AlAu7Cu2O2Pt (P3m1) by r²SCAN+rVV10 → calculated density 15.60 g cm⁻³, energy relative to the most stable decomposition products 41 meV/atom, E_coh per atom 4.59 eV atom⁻¹, D(EF) 0.24 per eV per atom
BiF6NaRb2 (Fm-3m) by r²SCAN+rVV10 → calculated density 4.84 g cm⁻³, E_coh per atom 3.94 eV atom⁻¹